First-principles data

Ta2N in P-31m, interstitial Br, under 1 bar of Br2, if no compound forms; PBEsol on rescaled r2SCAN geometries (remark: not checked against measurements; the lowest interstitial has a host atom off its site, which may take a high barrier to reach; in the undisturbed crystal it would dissolve less, bind to vacancies more strongly and perhaps move faster; the small cell strains the interstitial, raising its energy); log10 of the bromine solubility (atoms per host atom) at 100 °C: -104.0; log10 of the bromine solubility (atoms per host atom) at 400 °C: -59.9; log10 of the bromine solubility (atoms per host atom) at 800 °C: -39.3
Pt in Fm$\bar{3}$m, Br bound to a monovacancy, exposed to Br$_{2}$ gas at 1 bar, equilibrium vacancy population, compound formation suppressed; RPBE on rescaled r2SCAN geometries (remark: not checked against measurements; run without spin, though r2SCAN would give the crystal moments); log10 of the bromine solubility (atoms per host atom) at 100 °C: -43.3; log10 of the bromine solubility (atoms per host atom) at 400 °C: -25.5; log10 of the bromine solubility (atoms per host atom) at 800 °C: -17.1